Computed values

Compound; Symmetry; Case; Functional; Remark; ω_max(Γ) [cm-1]
InLaAg₂; Fm3̄m, no. 225; -; DFT-r2SCAN; without LO-TO splitting; 131
NiAu2Si; I4/mmm; -; DFT-HSE06; without LO-TO splitting; 206
GeSn2Te2Se; C2; -; PET-OMat-S (machine-learned potential); without LO-TO splitting; 152
CaCd₂Ga₂N₄; Cm, no. 8; in the CaMg₂Ga₂N₄ lattice; DFT-r2SCAN; without LO-TO splitting; 798